{"formula": "(0001)-oriented wurtzite-phase ZnO, surface-hydroxylated to 5.6 bridging OH groups/nm²", "case": "surface Zn atom (bonded to 4 O; 1.2 Å below the adsorbate-free surface's top heavy atom; one of 2 alike) beside the adsorbed product of the step O-H* + ZnEt2 → O-ZnEt* + C2H6, coverage 0.92 per nm²", "xc": "PBEsol ΔSCF on r2SCAN+rVV10 geometries", "remark": "its lab check passed, but had no case like this; the slab has an unscreened polarization field; the slab's own field lowers the top's lines by roughly 0.2 eV against the substrate's; the product may have lower forms", "Zn 2p3/2 relative binding energy (substrate line set to zero) [eV]": 0.25}
{"formula": "MoOBr4/Mo(321) adsorption system", "xc": "rev-vdW-DF2", "remark": "this method missed its lab check on binding energies; some starts fell apart, so it may be short-lived", "free energy of adsorption with harmonic vibrational contributions at 200 °C and 10 Pa [eV]": -5.22, "free energy of adsorption with harmonic vibrational contributions at 300 °C and 10 Pa [eV]": -4.95, "free energy of adsorption with harmonic vibrational contributions at 400 °C and 10 Pa [eV]": -4.68}
{"formula": "one W atom on free-standing graphene with a divacancy whose 4 rim atoms each carry one H", "xc": "rev-vdW-DF2 on r2SCAN+rVV10 geometries", "remark": "the same calculation in r2SCAN+rVV10 missed its lab check", "energy at the penetration transition state, referenced to the free atom [eV]": -0.32, "energy of the penetration transition state referenced to the adatom on the pristine sheet [eV]": 0.36}
{"formula": "amorphous SiO2 with a surface OH density of 4.1 nm⁻²", "case": "band of the rock of CH3 bonded to Si (mixed with the antisymmetric Si-C stretch of CH3 bonded to Si; the 2nd highest in wavenumber of 3 such; 2 modes per cell) at the reacting site after the step O-H* + SiMe3(OEt) → O-SiMe3* + EtOH, 1.5 nm² cell", "xc": "r2SCAN+rVV10", "remark": "one small patch, and a learned potential made the glass; the product may have lower forms", "contribution of the assigned motion to the band [%]": 61}
{"formula": "monoclinic ZrO2", "sg": "P21/c, no. 14", "case": "chlorine–oxygen defect pair (Cl_O–O_i), in its lowest form at each charge", "xc": "HSE", "remark": "not checked against measurements", "(+/−) transition level above the valence band [eV]": 2.14, "rate of change with pressure of ET − EV for the (+1/-1) level [meV/GPa]": 2, "pressure coefficient of the depth of the (+1/-1) charge transition level below the conduction band edge [meV/GPa]": -5}
{"formula": "zinc-blende GeSi", "sg": "F-43m", "case": "Se on Ge's site, ordered model, charge +1, 1 unpaired electron, no free-carrier scattering, 1e20 defects/cm³", "xc": "PBEsol (partly with r2SCAN force constants) + T-matrix and Boltzmann transport", "remark": "the same calculation in r2SCAN missed its lab check on dopants that give free carriers; leaves out scattering by the defect's spin or reorientation; from a small supercell, whose images affect the defect strongly; the real, disordered material conducts heat much less well", "κ_lat at 300 K with boundary scattering (L = 20 nm) [W m-1 K-1]": 7.66, "κ_lat at 300 K with boundary scattering (L = 100 nm) [W m-1 K-1]": 15.7, "κ_lat at 300 K with boundary scattering (L = 1000 nm) [W m-1 K-1]": 27.1}
{"formula": "elementary step WOF4* + SiH3* → WOF3* + SiH3F* on Si-terminated tetragonal WSi2(112)", "xc": "rev-vdW-DF2", "remark": "this method puts whole depositions too far uphill", "energy change of the surface reaction, each species adsorbed on its own [eV]": -1.19}
{"formula": "gaseous As(OMe)3", "case": "name: trimethoxyarsine", "xc": "r2SCAN-D4//ωB97X-D3(BJ)", "remark": "not checked against measurements; the ion is at best metastable", "EA_ad [eV]": -0.11, "anion vertical detachment energy [eV]": 1.72}